Computed values

HSE06 ΔSCF on r2SCAN+rVV10 geometries run on bare α-Al2O3(0001), surface Al atom (bonded to 3 O, and to Br of the adsorbate; 0.5 Å above the adsorbate-free surface's top heavy atom) beside reacted SiBr4 (split into Br3Si (on Al and O) and Br (on Al)), coverage 0.73 per nm² (remark: its lab check passed, but had no case like this; its calibration, in a metal, may not carry over; other products may be lower) finished: core-level Al 2p3/2 binding energy (from the vacuum level of the adsorbate-free surface, calibrated to one measured line) = 77.80 eV